DFT results

magnesium thiogallate (R3m, no. 160); PBEsol; mean electron effective mass: 0.11 electron masses